First-principles data

Calculations on BaMgBiSb (space group I4/mmm) with r2SCAN+rVV10 yield a Sb 5s orbital occupancy per atom of 1.8, a DOS-weighted average of E − EF over occupied Sb 5s states of -9.28 eV, a Sb 5p orbital occupancy per atom of 4.9 and a DOS-weighted average of E − EF over occupied Sb 5p states of -2.35 eV.
With r2SCAN+rVV10, we obtain for In₂(N₂H₆)F₈·2H₂O (space group P1̄) an In 5p orbital occupancy per atom of 0.6, an occupied In 5p band centre relative to the VBM of -2.44 eV, an O 2p orbital occupancy per atom of 5.0, an occupied O 2p band centre relative to the VBM of -2.58 eV, a F 2p orbital occupancy per atom of 5.7 and an occupied F 2p band centre relative to the VBM of -1.27 eV.
Calculations on CaLaPdSn2 (space group C2/m) with r2SCAN meta-GGA yield a Sn 5s orbital occupancy per atom of 1.4, a DOS-weighted average of E − EF over occupied Sn 5s states of -7.30 eV, a Sn 5p orbital occupancy per atom of 3.1 and a DOS-weighted average of E − EF over occupied Sn 5p states of -2.02 eV.
Calculations on C8H18N2NiS2 (space group Pc) with r2SCAN+rVV10 yield a N 2p orbital occupancy per atom of 3.2, an occupied N 2p band centre relative to the VBM of -6.46 eV, a H 1s orbital occupancy per atom of 0.7, an occupied H 1s band centre relative to the VBM of -6.58 eV, a Ni 3d orbital occupancy per atom of 8.7 and an occupied Ni 3d band centre relative to the VBM of -1.17 eV.
Calculations on Mg2PdH4 (space group C2/c) with r2SCAN meta-GGA yield a Pd 4d orbital occupancy per atom of 9.5, an occupied Pd 4d band centre relative to the VBM of -3.34 eV, a H 1s orbital occupancy per atom of 1.5 and an occupied H 1s band centre relative to the VBM of -4.42 eV.
With r2SCAN meta-GGA, we obtain for SrRh₆GeSb₃ (space group P6̄m2) a Rh 4d orbital occupancy per atom of 8.5, a DOS-weighted average of E − EF over occupied Rh 4d states of -2.62 eV, a Ge 4s orbital occupancy per atom of 1.4, a DOS-weighted average of E − EF over occupied Ge 4s states of -9.62 eV, a Ge 4p orbital occupancy per atom of 2.7 and a DOS-weighted average of E − EF over occupied Ge 4p states of -4.38 eV.
Calculations on Mg₂ZrFe₉ (space group R3̄m) with r2SCAN meta-GGA yield a Zr 4d orbital occupancy per atom of 3.1, a DOS-weighted average of E − EF over occupied Zr 4d states of -2.40 eV, a Fe 3d orbital occupancy per atom of 6.8 and a DOS-weighted average of E − EF over occupied Fe 3d states of -2.43 eV.
With r2SCAN+rVV10, we obtain for C₄H₁₈N₂O₉P₂Zn (space group P1̄) a N 2p orbital occupancy per atom of 3.6, an occupied N 2p band centre relative to the VBM of -6.75 eV, a H 1s orbital occupancy per atom of 0.6, an occupied H 1s band centre relative to the VBM of -5.69 eV, a Zn 3d orbital occupancy per atom of 9.9 and an occupied Zn 3d band centre relative to the VBM of -3.63 eV.
With r2SCAN meta-GGA, we obtain for InGa₃ (space group P6₃/mmc) a Ga 4p orbital occupancy per atom of 1.7 and a DOS-weighted average of E − EF over occupied Ga 4p states of -4.15 eV.
With r2SCAN meta-GGA, we obtain for Zn₂In₂O₅ (space group P6₃/mmc) a Zn 3d orbital occupancy per atom of 9.9, an occupied Zn 3d band centre relative to the VBM of -4.13 eV, an In 5s orbital occupancy per atom of 0.5, an occupied In 5s band centre relative to the VBM of -4.84 eV, an In 5p orbital occupancy per atom of 0.7 and an occupied In 5p band centre relative to the VBM of -3.22 eV.
With r2SCAN meta-GGA, we obtain for Fr₃Ru₂O₈ (space group R3̄m) a Ru 4d orbital occupancy per atom of 5.3, a DOS-weighted average of E − EF over occupied Ru 4d states of -6.42 eV, an O 2p orbital occupancy per atom of 4.8 and a DOS-weighted average of E − EF over occupied O 2p states of -4.04 eV.
With r2SCAN meta-GGA, we obtain for Ca₂Pt₄CuSb₃ (space group P4̄m2) a Pt 5d orbital occupancy per atom of 9.2, a DOS-weighted average of E − EF over occupied Pt 5d states of -3.62 eV, a Cu 3d orbital occupancy per atom of 9.8, a DOS-weighted average of E − EF over occupied Cu 3d states of -2.37 eV, a Sb 5s orbital occupancy per atom of 1.6 and a DOS-weighted average of E − EF over occupied Sb 5s states of -10.39 eV.
Calculations on Mg7Ag2Au2 (space group Imm2) with r2SCAN meta-GGA yield an Ag 4d orbital occupancy per atom of 9.9, a DOS-weighted average of E − EF over occupied Ag 4d states of -5.42 eV, an Au 5d orbital occupancy per atom of 9.8 and a DOS-weighted average of E − EF over occupied Au 5d states of -5.22 eV.
Calculations on La4RhGa12 (space group Im-3m) with r2SCAN meta-GGA yield a La 5d orbital occupancy per atom of 2.5, a DOS-weighted average of E − EF over occupied La 5d states of -2.44 eV, a La 4f orbital occupancy per atom of 0.2, a DOS-weighted average of E − EF over occupied La 4f states of -1.42 eV, a Rh 4d orbital occupancy per atom of 8.3 and a DOS-weighted average of E − EF over occupied Rh 4d states of -2.33 eV.
With r2SCAN+U+rVV10, we obtain for Tl₂InCrBr₆ (space group P2₁/c) a Tl 6s orbital occupancy per atom of 2.0, an occupied Tl 6s band centre relative to the VBM of -4.41 eV, a Tl 6p orbital occupancy per atom of 0.8, an In 5s orbital occupancy per atom of 1.8, an occupied In 5s band centre relative to the VBM of -2.81 eV and an In 5p orbital occupancy per atom of 1.0.
Calculations on Tl₂MnF₅·H₂O (space group Cmcm) with r2SCAN+U+rVV10 yield a Tl 6s orbital occupancy per atom of 1.9, an occupied Tl 6s band centre relative to the VBM of -2.24 eV, a Tl 6p orbital occupancy per atom of 0.5, an occupied Tl 6p band centre relative to the VBM of -3.56 eV, a Mn 3d orbital occupancy per atom of 4.8 and an occupied Mn 3d band centre relative to the VBM of -3.46 eV.
With r2SCAN meta-GGA, we obtain for Y₂Pd₂Cu (space group C2/m) an Y 4d orbital occupancy per atom of 2.0, a DOS-weighted average of E − EF over occupied Y 4d states of -2.27 eV, a Pd 4d orbital occupancy per atom of 9.3, a DOS-weighted average of E − EF over occupied Pd 4d states of -3.25 eV, a Cu 3d orbital occupancy per atom of 9.7 and a DOS-weighted average of E − EF over occupied Cu 3d states of -3.11 eV.
Calculations on Y₂P₄O₁₃ (space group C222₁) with r2SCAN meta-GGA yield an Y 4d orbital occupancy per atom of 1.1, an occupied Y 4d band centre relative to the VBM of -3.28 eV, a P 3p orbital occupancy per atom of 1.1, an occupied P 3p band centre relative to the VBM of -5.35 eV, an O 2p orbital occupancy per atom of 5.0 and an occupied O 2p band centre relative to the VBM of -2.70 eV.
Calculations on V₄Cr₃ (space group Cm) with r2SCAN meta-GGA yield a V 3d orbital occupancy per atom of 3.9, a DOS-weighted average of E − EF over occupied V 3d states of -1.50 eV, a Cr 3d orbital occupancy per atom of 5.2 and a DOS-weighted average of E − EF over occupied Cr 3d states of -1.74 eV.
With r2SCAN meta-GGA, we obtain for SrFeGaP (space group P4/nmm) a P 3p orbital occupancy per atom of 4.3 and a DOS-weighted average of E − EF over occupied P 3p states of -4.01 eV.
With r2SCAN+rVV10, we obtain for InMoS₂ (space group P6₃/mmc) a S 3p orbital occupancy per atom of 4.3 and a DOS-weighted average of E − EF over occupied S 3p states of -5.06 eV.
With r2SCAN meta-GGA, we obtain for Ra₂CeIrO₆ (space group Fm3̄m) a Ce 5d orbital occupancy per atom of 1.7, a DOS-weighted average of E − EF over occupied Ce 5d states of -4.25 eV, a Ce 4f orbital occupancy per atom of 1.0, a DOS-weighted average of E − EF over occupied Ce 4f states of -2.32 eV, an Ir 5d orbital occupancy per atom of 6.6 and a DOS-weighted average of E − EF over occupied Ir 5d states of -3.50 eV.
Calculations on Sr₂CaSn₅ (space group Cmcm) with r2SCAN meta-GGA yield a Sn 5s orbital occupancy per atom of 1.6, a DOS-weighted average of E − EF over occupied Sn 5s states of -7.10 eV, a Sn 5p orbital occupancy per atom of 3.1 and a DOS-weighted average of E − EF over occupied Sn 5p states of -2.41 eV.
Calculations on Lu₂CoGa₃ (space group P3̄m1) with r2SCAN meta-GGA yield a Lu 5d orbital occupancy per atom of 2.2, a DOS-weighted average of E − EF over occupied Lu 5d states of -2.75 eV, a Lu 4f orbital occupancy per atom of 14, a DOS-weighted average of E − EF over occupied Lu 4f states of -4.99 eV, a Co 3d orbital occupancy per atom of 7.8 and a DOS-weighted average of E − EF over occupied Co 3d states of -2.05 eV.